AlZn2SrSi [I4mm, #107] by DFT (PBEsol) -> elastic constant C33 133.3 GPa, elastic constant C44 57.69 GPa, Poisson's ratio (Hill average) 0.203, longitudinal speed of sound in a polycrystal 5.275 km/s, transverse speed of sound in a polycrystal 3.219 km/s, elastic Debye temperature 394.7 K
Ag4TeO4S [P2_13, #198], point defect Zn_Ag (3-fold site), sublattice concentration 1/16 by DD-r²SCANH (remark: doubtful: the k-mesh, or the interpolation on it, may be too coarse) -> computed widest gap near the Fermi level 1.218 eV, net spin moment of the cell 1 μB, largest spin moment on one atom 0.062 μB